Computed values

VWRu [P4/nmm] / DFT (r2SCAN) / main component Vzz of the EFG tensor at V 0.55 ×10²¹ V/m² / η of the EFG at V 0.00 / V NQCC (absolute value) 0.696 MHz / highest NQR transition frequency for V 0.149 MHz / main component Vzz of the EFG tensor at W 9.23 ×10²¹ V/m² / η of the EFG at W 0.00
Cu3Cr2O8 [P-1] / r2SCAN+U / main component Vzz of the EFG tensor at Cr 5.34 ×10²¹ V/m² / η of the EFG at Cr 0.95 / Cr NQCC (absolute value) 19.4 MHz / highest NQR transition frequency for Cr 11.0 MHz
CdInF5 [C2/c] / DFT (r2SCAN) / main component Vzz of the EFG tensor at Cd -9.09 ×10²¹ V/m² / η of the EFG at Cd 0.04 / main component Vzz of the EFG tensor at In 9.09 ×10²¹ V/m² / η of the EFG at In 0.38 / In NQCC (absolute value) 170 MHz / highest NQR transition frequency for In 27.9 MHz
Fe2Pd3Cu3 [Immm] / DFT (r2SCAN) / main component Vzz of the EFG tensor at Fe 4.53 ×10²¹ V/m² / η of the EFG at Fe 0.03
TaNi9Ge2 [P4/mmm] / DFT (r2SCAN) / main component Vzz of the EFG tensor at Ta 5.35 ×10²¹ V/m² / η of the EFG at Ta 0.00 / Ta NQCC (absolute value) 410 MHz / highest NQR transition frequency for Ta 87.8 MHz / main component Vzz of the EFG tensor at Ge 0.76 ×10²¹ V/m² / η of the EFG at Ge 0.00
NaCu3TiS4 [P-43m] / DFT (r2SCAN) / main component Vzz of the EFG tensor at Na 0.00 ×10²¹ V/m² / main component Vzz of the EFG tensor at Cu -1.32 ×10²¹ V/m² / η of the EFG at Cu 0.00 / Cu NQCC (absolute value) 7.04 MHz / highest NQR transition frequency for Cu 3.52 MHz / main component Vzz of the EFG tensor at Ti 0.00 ×10²¹ V/m²
AgTeO4 [Cccm] / DFT (r2SCAN) / main component Vzz of the EFG tensor at Ag -3.68 ×10²¹ V/m² / η of the EFG at Ag 0.51 / main component Vzz of the EFG tensor at Te -14.6 ×10²¹ V/m² / η of the EFG at Te 0.97
Ca2ZnSb2 [Ibam] / r2SCAN+rVV10 / main component Vzz of the EFG tensor at Ca -0.61 ×10²¹ V/m² / η of the EFG at Ca 0.62 / Ca NQCC (absolute value) 0.597 MHz / highest NQR transition frequency for Ca 0.123 MHz / main component Vzz of the EFG tensor at Zn 1.48 ×10²¹ V/m² / η of the EFG at Zn 0.03